Calculated properties

We ran r2SCAN on Be1 Na2 Se4 Si1 (space group I-4) and found that its ΔE_f is -0.97 eV per atom.

We ran LDA on the point defect Si_{Ga} in Ga1 N2 Sc1 (space group P3m1) (1 in every 9 substituted) (remark: doubtful: it includes the strain energy of another functional's geometry) and found that its energy of substitution is -0.24 eV.

We ran r2SCAN on a neutral Nb vacancy (site 2 of 3) in Nb7Rh (space group R-3m) (32-atom cell) and found that its electronic DOS in a window of about ±0.4 eV centered on the Fermi energy is 0.880 states/eV per atom.

We ran PBEsol on the (100) surface plane of Ba2 Cu3 O5 (space group Cmmm) (4.0 Å thick layer) and found that its surface energy per unit area is 0.78 J/m^2.

We ran HSE06 on the (100) surface of TaVMo (space group P4/nmm) (4.7 Å film) and found that its electronic DOS in a window of about ±0.2 eV centered on the Fermi energy is 0.701 states/eV per atom.

We ran LDA on the (001) surface plane of Si4 Ti1 V1 (space group C2/m) (21.2 Å thick layer) and found that its calculated band gap is 0.00 eV.

We ran r2SCAN on the point defect Li_{Au} in Au1 Cu1 Sn1 (space group I4/mmm) (1 in every 10 substituted) and found that its electronic DOS in a window of about ±0.4 eV centered on the Fermi energy is 0.296 states/eV per atom.

We ran rev-vdW-DF2 on Pt5 Se7 Te3 (space group Cm) and found that its electronic DOS in a window of about ±0.4 eV centered on the Fermi energy is 0.323 states/eV per atom.

We ran PBEsol+DMFT on Mn3 O7 Zn1 (space group R-3) (remark: not the ground state) and found that its maximum long-time d-shell magnetic moment in the paramagnetic phase is 2.932 μB and its highest instantaneous on-site magnetic moment of the d electrons is 3.135 μB.

We ran HSE06 on the (110) surface plane of Br4 Hg1 Pb2 (space group C2/m) (8.4 Å thick layer) and found that its calculated band gap is 3.27 eV.

When the (100) surface plane of As1 Ca1 Ni2 Si1 (space group I4mm) (4.0 Å thick layer) is calculated with r2SCAN+rVV10, the electronic DOS in a window of about ±0.2 eV centered on the Fermi energy is 0.687 states/eV per atom.

When L12 MnPd3 (space group Pm-3m) is calculated with PBEsol+SOC, the total magnetic moment per atom is 1.08 μB per atom.

When the point defect Fe_{Ni} in B1 Co2 Ni1 (space group C2) (1 in every 8 substituted) is calculated with PET-OMat-S (machine-learned potential), the energy of substitution is -0.13 eV.

We ran PBEsol on the (010) surface plane of Al1 Bi2 O6 Sc1 (space group P2_1/c) (5.6 Å thick layer) and found that its mean distance to the closest neighbouring atom is 1.962 angstrom, its separation of the film's two opposite outermost atomic planes is 4.806 angstrom and its minimum atomic pair distance r_min is 1.826 angstrom.

When the point defect In_{Ti} in corundum-type titanium(III) oxide (space group R-3c) (1 in every 16 substituted) is calculated with PBEsol, the energy of substitution is 4.54 eV.

When the (100) surface plane of Cr1 Rh1 (space group Cmmm) (5.7 Å thick layer) is calculated with r2SCAN+rVV10, the electronic DOS in a window of about ±0.2 eV centered on the Fermi energy is 1.083 states/eV per atom.

When Hg7BiO8 (space group Cm) (close pair) is calculated with rVV10, the pair binding energy (negative = bound) is -0.168 eV.

We ran HSEsol on the point defect Ag_{Pd} (site 2 of 2) in TiAl3-type TaPd3 (1 in every 27 substituted) and found that its electronic DOS in a window of about ±0.4 eV centered on the Fermi energy is 0.271 states/eV per atom.

We ran LDA on the (001) surface plane of Co2 Ni6 Pd1 (space group C2/m) (21.3 Å thick layer) (remark: doubtful: it includes the strain energy of another functional's geometry) and found that its surface energy per unit area is 3.56 J/m^2.

We ran GW (G0W0@r2SCAN) on Al2 As1 Ga4 P5 (space group P1) and found that its calculated band gap is 2.32 eV.

We ran PET-OMat-S (machine-learned potential) on Cd3 Hg2 S4 Te1 (space group Imm2) and found that its polycrystalline shear modulus in the Voigt-Reuss-Hill approximation is 14.66 GPa, its Hill-averaged Young's modulus is 39.86 GPa, its Poisson's ratio from the Hill-averaged bulk and shear moduli is 0.360, its polycrystalline P-wave velocity is 3.390 km/s, its transverse wave speed c_T in a polycrystalline solid is 1.586 km/s and its Debye characteristic temperature from elastic data is 174.4 K.

We ran PET-MAD-S 1.6 (machine-learned potential) on the (110) surface plane of Mg1 Sn1 Sr2 (space group Fm-3m) (17.0 Å thick layer) and found that its surface energy per unit area is 0.52 J/m^2.

When the (010) surface plane of Au4 Mg1 Ti1 (space group Cmmm) (8.6 Å thick layer) is calculated with MS-PBEl (remark: doubtful: it includes the strain energy of another functional's geometry), the surface energy per unit area is 1.67 J/m^2.

When Co1 Ni3 (space group P6_3/mmc) is calculated with r2SCAN+rVV10, the electronic DOS in a window of about ±0.4 eV centered on the Fermi energy is 1.207 states/eV per atom, the electron spin polarization in an energy window around E_F is -77.53 % and the max. atomic spin moment m_s is 2.045 μB. As measured, Co1 Ni3 (Fm-3m) has an ordered moment of 1.9 μB (for Co, neutron diffraction).

When the point defect Hf_{Ti} (site 1 of 2) in N4 Nb1 Ti2 Zr1 (space group P4mm) (1 in every 8 substituted) is calculated with r2SCAN, the unit-cell parameter a is 3.117 angstrom, the cell length c is 8.771 angstrom, the ⟨d⟩ from the doped site to its 6 NNs is 2.212 angstrom and the volumetric strain based on volume per atom is 1.149 %.

When Cd substituting for Si in β-Y2Si2O7 (space group C2/m) (1 in 6) is calculated with evGW@r2SCAN, the calculated electronic gap between occupied and empty levels is 3.389 eV.

When the (001) surface of BaSiSe3 (space group C2/m) (10.7 Å film) is calculated with PBEsol, the surface energy per unit area is 0.15 J/m^2.

We ran r2SCAN+D3(BJ) on the point defect S_{Ga}^{×} (site 1 of 2) in Ga1 In2 S1 Se2 (space group P3m1) (36-atom supercell) and found that its total spin moment per cell is 1 μB and its max. atomic spin moment m_s is 0.248 μB.

We ran PBEsol on K2 Pb1 S1 Se1 (space group P2_1/m) and found that its lowest optical-branch frequency at the BZ center (negative for an imaginary mode) is 38.08 cm⁻¹.

When the point defect S_{i}^{×} in Al2 S1 Se2 (space group Imm2) (45-atom supercell) is calculated with CAM-B3LYP, the calculated max. energy gap near E_F is 5.827 eV and the calculated electronic gap between occupied and empty levels is 5.827 eV.

We ran HSE06 on the (111) surface of Hf6Zr2N (space group Fm-3m) (5.1 Å film) (remark: doubtful: it includes the strain energy of another functional's geometry) and found that its surface energy per unit area is 1.80 J/m^2.

When V2ZnN (space group R-3m) is calculated with OFR2, the electronic DOS in a window of about ±0.4 eV centered on the Fermi energy is 0.702 states/eV per atom.